Task: estimate the rev-vdW-DF2//r2SCAN+rVV10 result for (benzene)(1,3-cyclohexadiene)ruthenium adsorbed on a full inhibitor layer of (dimethylamino)trimethylsilane (bound by SiMe3(NMe2) → SiC5H14N* + ½ H2; 1.9 per nm²), less one molecule per cell, on clean Ru(0001) (supercell area of 1.57 nm²) (remark: not checked against measurements).
Answer: adsorption energy of the intact molecule, negative when bound -1.58 eV

Task: estimate the r2SCAN with a full core hole result for an O atom (neighbours Ga at 1.84 Å (which has 4 O), Ga at 1.85 Å (4 O), Zn at 1.97 Å (4 O)) in amorphous oxide with a metal composition of In:Ga:Zn = 1:3:2 (defect-free, melt-quenched sample 2, broadened by 1 eV, energy scale aligned to the experimental peak of ZnO) (remark: such values missed their lab check; a learned potential made the glass).
Answer: onset energy of the oxygen K-edge NEXAFS spectrum at the 0.25 Mb level 532.85 eV, intensity-weighted mean energy of the O K-edge absorption (528–548 eV) 538.38 eV, O K-edge XAS peak position (1st of 2 peaks) 535.8 eV and absorption peak position E_peak at the O K edge (peak 2 of 2) 538.2 eV

Q: What does ωB97M-V without VV10//ωB97X-D3(BJ) give for gaseous ZnMe(OEt) (name: ethoxo(methyl)zinc)?
A: The permanent dipole moment (PDM) is 1.48 D.

Task: estimate the r2SCAN result for the recoil ejection of F from the surface of pristine TiN(100) after an uptake of 16.8 F atoms nm⁻² (T = 0 K, cell area A = 0.71 nm², outward recoil ⊥ surface, outermost F bound to 1 surface Ti).
Answer: F–Ti internuclear separation for the bond holding it to the surface before the recoil is applied 1.80 Å, net atomic charge from Bader analysis of the F atom about to be kicked -0.63 e and average QTAIM charge of the Ti atoms directly bonded to it before the impulse 2.02 e

Q: What does PBEsol give for t-phase (P42/nmc) ZrO2 with La and Ge dopants on 6.25% and 3.12% of the cation sites and compensating vacancies on 1.56% of the O sublattice (fully relaxed, single Zr29La2GeO63 SQS) (remark: the same calculation in r2SCAN+rVV10 missed its lab check)?
A: The energy difference from the polar Pca2_1 phase, E − E(Pca2_1) is -34.0 meV per formula unit.

Task: estimate the detailed balance with unit sticking on optB88-vdW//rev-vdW-DF2 result for MoOCl4 adspecies on the Si termination of Mo5Si3(110) (remark: the same calculation in rev-vdW-DF2 missed its lab check on binding energies).
Answer: log₁₀ of the desorption rate coefficient in s⁻¹ at 200 °C -16.7, log₁₀ of the desorption rate coefficient in s⁻¹ at 300 °C -10.6 and log₁₀ of the desorption rate coefficient in s⁻¹ at 400 °C -6.3

Task: estimate the r2SCAN-D4/SMD//B3LYP-D4 result for Si-H bond cleavage in Si(GeH3)2(SiH3)-H (SiGe cluster model) by aqueous HF2⁻ (explicit solvation by 3 further H2O, 1 mol dm⁻³ etchant, by an associative mechanism) (remark: this method missed its lab check; the change with temperature is unreliable).
Answer: base-10 logarithm of the per-bond Eyring rate in s⁻¹ at 80 °C and an etchant concentration of 1 mol L⁻¹ -0.1

Task: estimate the transition-state theory on r2SCAN+rVV10 result for tetrakis(dimethylamido)hafnium adsorbed on a full inhibitor layer of bis(dimethylamino)dimethylsilane (bound by SiMe2(NMe2)2 + H* → SiC4H12N* + C2H7N; 1.4 per nm²) on model native oxide of Cu: Cu2O(100), bridging OH coverage 5.6 per nm² (1.43 nm² slab cell, gas phase at 10 Pa) (remark: not checked against measurements; with estimated vibrations).
Answer: log10 of the fractional coverage of physisorbed or chemisorbed intact molecules in equilibrium with the gas at 250 °C, not counting reactions -6.2

Q: What does PBEsol give for wurtzite Al0.75Sc0.25N with Zn on 4.17% of the cation sites and Si on 4.17% of the cation sites (stress-free, one quasi-random Al32Sc12Si2Zn2N48 cell) (remark: not checked against measurements)?
A: The lattice constant a is 3.223 Å and the c-axis lattice constant is 4.998 Å.

Q: What does r2SCAN+rVV10 give for the reaction SiMe2Cl2 → SiC2H6Cl* + Cl* (SiMe2Cl2 = dichlorodimethylsilane) on amorphous Si3N4 surface with 4.3 NH2 nm⁻² and 4.3 NH nm⁻² (supercell area of 1.16 nm²) (remark: one patch of a glass that a learned potential made; the slab has a lower form)?
A: The d_TS(Si–N) of the bond formed in the reaction is 2.12 Å, the Si–Cl separation at the saddle point for the bond that breaks is 2.21 Å and the lower bound on the magnitude of the imaginary vibrational frequency at the transition state is 66 cm-1.

Task: estimate the ωB97M-V/SMD//B3LYP-D4 with no outer waters and a literature proton hydration energy result for the aqueous half-reaction [SnF3(H2O)3]⁺ + 2 e⁻ ⇌ [SnF3]⁻ + 3 H2O (remark: this method missed its lab check; the method's mean absolute error on like measurements is 0.49 V).
Answer: E°_red (vs. SHE) 0.58 V

Q: What does ωB97M-V//ωB97X-D3(BJ) give for gaseous Nb(NtBu)Br3 (name: tribromo(tert-butylimido)niobium)?
A: The Nb 4d AO contribution to the excess-electron MO (optimized anion) is 70 %, the Br 4p AO contribution to the excess-electron MO (optimized anion) is 21 %, the weight of the relaxed anion's excess-electron orbital outside the span of the occupied free-atom shells is 5 % and the RMS orbital radius of the additional electron in the relaxed negative ion is 1.7 Å.

Task: estimate the r2SCAN+rVV10 result for the molybdenum sulfide MoS2 (P63/mmc) (2H, uniaxial tensile stress along [2-1-10]) (remark: this method missed its lab check; the structure may change to another form before the highest stress).
Answer: ideal tensile strength (first maximum of the true stress) 18.3 GPa and ideal strength to Young's modulus ratio 0.085

Q: What does r2SCAN+rVV10 give for a surface O atom (bonded to 3 Hf, and to Hf of the adsorbate; 1.2 Å below the adsorbate-free surface's top heavy atom) beside the adsorbed product of the step O-Hf(C5H5)(NMe2)2* + O3 → O-Hf(NMe2)2(C5H5O3)* (earlier: HfCp(NMe2)3 binds at O-H and loses NMe2 as HNMe2) on surface-hydroxylated m-HfO2(-111) (2.3 OH_t and 2.3 OH_br per nm²) (surface coverage 0.76 nm⁻²) (remark: the product may have lower forms)?
A: The smallest bond length d(O–Hf) is 2.21 Å, the maximum O–Hf bond length is 2.29 Å and the interatomic distance of the O-Hf bond (substrate to adsorbate) is 2.16 Å.

Task: estimate the RPBE//rev-vdW-DF2 result for the surface step AlH(N(CH3)3)* → AlH* + N(CH3)3* on the Al/Ir-terminated IrAl(110) surface (remark: a bond is so stretched that an adsorbate may be little more than its pieces; the saddle has no imaginary mode on a rigid slab).
Answer: forward barrier E_a,fwd, referenced to the adsorbed reactant 0.94 eV

Task: estimate the scalar-relativistic MP2 result for the isolated neutral Si–Pb diatomic system (pair energy minus the sum of the isolated-atom energies, lowest state found) (remark: not checked against measurements; lacks spin-orbit coupling, which matters here).
Answer: pair interaction energy at an interatomic distance of 1 Å 138.5 eV, pair interaction energy at an interatomic distance of 1.1 Å 88.57 eV, pair interaction energy at an interatomic distance of 1.2 Å 57.46 eV, pair interaction energy at an interatomic distance of 1.3 Å 37.46 eV, pair interaction energy at an interatomic distance of 1.4 Å 24.23 eV and pair interaction energy at an interatomic distance of 1.5 Å 15.30 eV